First-principles data

| Compound | Symmetry | Case | Theory | Remark | Result | measured |
|---|---|---|---|---|---|---|
| (011̄1)-oriented trigonal Ca₃Sn₂GeTe₆ surface | P3̄m1 | - | r2SCAN+rVV10 | perhaps lowered by a distortion | surface energy 0.46 J/m2 | - |
| orthorhombic Pt₄AgSn₅ | Cmcm | - | r2SCAN | - | net moment 0.00 μB/atom | - |
| trigonal Sc₃Zr₆Hg₄B₁₆ | P3̄m1 | - | r2SCAN | - | net moment 0.00 μB/atom | - |
| orthorhombic Hg₂SiO₄ | Fddd | - | r2SCAN | - | bulk modulus 74 GPa | - |
| (010)-oriented orthorhombic LiFeSiO₄ surface | Pnma | - | r2SCAN | - | ionization energy 6.01 eV | - |
| tetragonal Mn₃O₄ | I4₁/amd | - | r2SCAN+U | - | bulk modulus 142 GPa | bulk modulus 137 GPa (hausmannite, powder, isothermal, pressure derivative assumed 4, static compression) |
| Ag3CdO4 | Pm-3n | - | r2SCAN | - | bulk modulus 144 GPa | - |
| (201̄)-oriented monoclinic GdIn₆GaSe₂₀ surface | P2₁ | - | r2SCAN | - | surface energy 0.04 J/m2 | - |
| rhombohedral BiAl(BO₃)₂ | R3̄c | - | r2SCAN | - | net moment 0.00 μB/atom | - |
| rhombohedral Li₂SbAsO₆ | R3 | - | r2SCAN+rVV10 | - | bulk modulus 98 GPa | - |
| monoclinic RuOsSi₂ | P2₁ | - | r2SCAN | - | density 10.90 g/cm³; energy above competing phases -4 meV/atom; cohesive energy 6.46 eV/atom | - |
| monoclinic Zr₄Mn₃Fe₃Ni₂ | C2/m | - | r2SCAN | - | volume 15.2 Å³/atom | - |
| rhombohedral PbLa₆HfO₁₂ | R3̄ | - | r2SCAN+rVV10 | - | volume 17.5 Å³/atom | - |
| trigonal Ca₄Ge₂S₃ | P3̄m1 | neutral vacancy on the S sublattice, S-rich | r2SCAN+rVV10 | - | defect formation energy 5.34 eV | - |
| triclinic GaAl₂CrVSiO₁₂ | P1̄ | - | HSE06 | - | computed least direct gap 2.58 eV | - |
| (201)-oriented monoclinic NpV₂O₆ surface | C2/m | - | r2SCAN | - | surface energy 1.02 J/m2 | - |